Computed values

- Ag1 Al1 Cu2 S4 [No. 121]: r2SCAN+D3(BJ) calculated bandgap 0.00 eV
- Al2 Ca2 S5 [No. 46]: HSE06 calculated bandgap 2.20 eV